Computed values

[rev-vdW-DF2//r2SCAN+rVV10] α-cristobalite SiO2(101) with a single-silanol surface concentration of 4.9 × 10¹⁴ cm⁻², reaction O-Mg(C5H5)* + N2H4 → O-Mg(NHNH2)* + CpH (co-reactant's ligand exchange; following O-H* + MgCp2 → O-Mg(C5H5)* + CpH; the grafted Mg is bonded to one O and one OH of the surface), 1.63 nm² surface cell (remark: r2SCAN+rVV10 missed its lab check on barriers; a lower path may exist): activation energy from the adsorbed state = 1.00 eV, transition-state energy relative to the separated reactants = -0.06 eV
[PBE0-D3(BJ) on r2SCAN+rVV10 geometries] Zn2SiO4 in the amorphous state, reaction Si-O + NH3 → Si-NH2 + H-O of one molecule with one Si-O bond, at one 1.6 Å bond chosen for a low-energy saddle point, where the Si under attack has 4 O neighbours and the leaving O has 1 Si and 1 Zn, its other bond lying at 109° to this one (remark: barely checked against measurements; a learned potential made the glass; other bonds change too; probably about 0.2 eV too low, to judge by coupled cluster on molecules; the search is unsure in glasses with a metal; includes the molecule's move from another atom, where it may react more easily; leaves out any barrier to the bond's final parting): Ea (from the molecule's lowest state next to the bond) = 1.08 eV
[RPBE//r2SCAN+rVV10] bare GaAs(110), reaction H2O → OH* + H* (dissociative adsorption), 1.35 nm² cell (remark: r2SCAN+rVV10 missed its lab check on barriers): activation energy from the adsorbed state = 1.43 eV, transition-state energy relative to the separated reactants = 1.01 eV, reverse barrier = 0.55 eV
[rev-vdW-DF2//r2SCAN+rVV10] β-Si3N4(0001) with 6.0 F and 6.0 NH per nm², ligand transfer F* + In(CH3)3 → CH3* + InF(CH3)2, which hands CH3 to a top Si atom (originally bonded to 3 N and 1 F), 1.50 nm² cell (remark: r2SCAN+rVV10 missed its lab check on barriers; a higher saddle may lie on the way): activation energy from the adsorbed state = 1.76 eV, transition-state energy relative to the separated reactants = 1.30 eV, reverse activation energy from the adsorbed products = 1.65 eV, maximum energy climb along the path through desorption, from any state to a later one = 1.76 eV